Calculated properties

According to r2SCAN+rVV10, a silicon dangling bond with one germanium and two silicon neighbors close to the interface of nitrided SiO2 on Si0.75Ge0.25(110) coherently strained to silicon (0.6 Å into the Si0.75Ge0.25 from interface 1, total charge 0, reaction: Si• + H2 → Si-H + H) (remark: one path at one site in one model; the released atom ends up bonded, not free; the same calculation in HSE06 missed its lab check) has an ETS − EIS of 0.97 eV, a barrier height for the reverse reaction of 0.67 eV and a reaction energy ΔEr (EFS − EIS) of 0.29 eV.
According to HISS, a near-interface Si dangling bond with two O and one Si back-bonds at SiO2 on Si(001) (model 2) (0.9 Å into the amorphous SiO2 from interface 1, total charge 0, reaction: Si-H + H′2 → Si-H′ + HH′) (remark: one path at one site in one model; the same calculation in HSE06 missed its lab check) has an ETS − EIS of 2.45 eV, a barrier height for the reverse reaction of 2.54 eV and a reaction energy ΔEr (EFS − EIS) of -0.10 eV.
According to HSE06 hybrid DFT, silicon dangling bond with two Si neighbors and one O neighbor, near the interface of a HfO2/SiO2 bilayer on Si(001) (0.6 Å into the Si from interface 1, the upper (001) face of Si against SiO2, total charge 0, reaction: Si-H → H in one of that atom's back bonds) (remark: one path at one site in one model; this method missed its lab check) has an ETS − EIS of 2.19 eV.
According to HISS, near-interface oxygen vacancy in a-SiO2/a-InGaZnO4, structural model 2 (1.8 Å into the amorphous SiO2 from interface 2, total charge +2, reaction: H in the O vacancy + H on a nearby anion → the vacancy + H2) (remark: one path at one site in one model; not checked against measurements) has an ETS − EIS of 1.76 eV, a barrier height for the reverse reaction of 1.11 eV and a reaction energy ΔEr (EFS − EIS) of 0.65 eV.
According to r2SCAN+rVV10, regular indium-oxygen bond near the interface of amorphous Al2O3 on amorphous InGaZnO4 (3.3 Å into the amorphous InGaZnO4 from interface 2, total charge 0, reaction: In-O + NH3 → In-NH2 + H-O) (remark: one path at one site in one model; not checked against measurements) has an ETS − EIS of 0.97 eV, a barrier height for the reverse reaction of 0.49 eV and a reaction energy ΔEr (EFS − EIS) of 0.48 eV.
According to HISS, a near-interface Si dangling bond with two C and one N back-bonds at nitrided SiO2 on 4H-SiC(11-20) (0.6 Å into the 4H-SiC from interface 1, total charge 0, reaction: Si-H → bare Si + H in a nearby bond) (remark: one path at one site in one model; the bonds that change differ from those named; the same calculation in HSE06 missed its lab check) has an ETS − EIS of 3.50 eV, a barrier height for the reverse reaction of 0.69 eV and a reaction energy ΔEr (EFS − EIS) of 2.81 eV.
At the HISS level, regular gallium-oxygen bond near the interface of amorphous HfO2 on amorphous InGaZnO4 (1.4 Å into the amorphous InGaZnO4 from interface 1, total charge 0, reaction: among the atoms of Ga-O + HF, a step that breaks Ga-O, In-O, In-O, In-O, In-F, In-O, In-O, Zn-O, Zn-O, O-Hf, O-Hf and Hf-O and forms Ga-F, Ga-O, Ga-O, Ga-O, In-O, In-O, In-O, In-O, Zn-O, O-Hf, Hf-O, Hf-O and Hf-H) (remark: one path at one site in one model; a more direct path may be much lower; may include a change elsewhere in the stack; not checked against measurements) shows an ETS − EIS of 1.38 eV and a barrier height for the reverse reaction of 0.14 eV.
At the r2SCAN meta-GGA level, non-defect O atom near the interface of a-In3GaZn2O8 with an a-Al2O3 overlayer (6.7 Å into the amorphous In3GaZn2O8 from interface 2, total charge +1, reaction: O-H → H on another O, sought towards the channel's middle) (remark: one path at one site in one model; not checked against measurements) shows an ETS − EIS of 0.16 eV, a barrier height for the reverse reaction of 0.20 eV and a reaction energy ΔEr (EFS − EIS) of -0.04 eV.
According to RPBE, oxygen vacancy (V_O) in the vicinity of the GeO2/Ge(001) interface (0.6 Å into the amorphous GeO2 from interface 1, total charge 0, reaction: Ge-Ge + HF → Ge-F + H-Ge) (remark: one path at one site in one model; the bonds that change differ from those named; may include a change elsewhere in the stack; not checked against measurements) has an ETS − EIS of 0.72 eV.
According to r2SCAN meta-GGA, V_O near the a-Al2O3/a-InGa3Zn2O8 interface (5.1 Å into the amorphous Al2O3 from interface 2, total charge +1, reaction: H in the O vacancy → the vacancy + H on a nearby anion) (remark: one path at one site in one model; not checked against measurements) has an ETS − EIS of 1.95 eV.
At the HISS level, the •Si≡N3 defect near the interface of Si3N4 on polar-face GaN (1.0 Å into the amorphous Si3N4 from interface 2, the N face, (000-1), of GaN against Si3N4, total charge +1, reaction: Si-H + H on an anion → bare Si + H2) (remark: one path at one site in one model; the bonds that change differ from those named; not checked against measurements) shows an ETS − EIS of 2.02 eV, a barrier height for the reverse reaction of 0.32 eV and a reaction energy ΔEr (EFS − EIS) of 1.70 eV.
According to r2SCAN meta-GGA, a Si dangling bond back-bonded to three C atoms near the Al2O3/4H-SiC(0001) interface (0.8 Å into the 4H-SiC from interface 1, the Si face, (0001), of 4H-SiC against Al2O3, total charge 0, reaction: Si• + HF → Si-F + H) (remark: one path at one site in one model; a route with other bond changes is lower; not checked against measurements) has an ETS − EIS of 0.88 eV and a barrier height for the reverse reaction of 0.76 eV.
According to HSE06 hybrid DFT, V_O near the a-HfO2/a-Al2O3 interface (1.9 Å into the amorphous HfO2 from interface 1, total charge +1, reaction: H in the O vacancy → the vacancy + H on a nearby anion) (remark: one path at one site in one model; not checked against measurements) has an ETS − EIS of 3.20 eV, a barrier height for the reverse reaction of 0.44 eV and a reaction energy ΔEr (EFS − EIS) of 2.76 eV.
At the HSE06 hybrid DFT level, an O vacancy near the interface of amorphous HfO2 on amorphous InGa3Zn2O8 (2.5 Å into the amorphous InGa3Zn2O8 from interface 1, total charge 0, reaction: the O vacancy + H2 → 2 H on its cations) (remark: one path at one site in one model; not checked against measurements) shows an ETS − EIS of 1.41 eV, a barrier height for the reverse reaction of 1.40 eV and a reaction energy ΔEr (EFS − EIS) of 0.01 eV.
According to r2SCAN+rVV10, a near-interface N dangling bond with three Ga back bonds for Si3N4 on polar-oriented Al0.25Ga0.75N (0.9 Å into the Al0.25Ga0.75N from interface 2, the N face, (000-1), of Al0.25Ga0.75N against Si3N4, total charge 0, reaction: N• + H2 → N-H + H) (remark: one path at one site in one model; the released atom ends up bonded, not free; the start is hardly a minimum; not checked against measurements) has an ETS − EIS of 0.01 eV and a reaction energy ΔEr (EFS − EIS) of -1.05 eV.
At the r2SCAN+rVV10 level, a Si dangling bond (backed by three Si, a centre of the Pb family) near the interface of Si(001) surface covered with Si4O5N2 (0.9 Å into the Si from interface 1, total charge 0, reaction: Si• + HF → Si-F + H) (remark: one path at one site in one model; a route with other bond changes is lower; the released atom ends up bonded, not free; not checked against measurements) shows an ETS − EIS of 0.66 eV and a barrier height for the reverse reaction of 1.28 eV.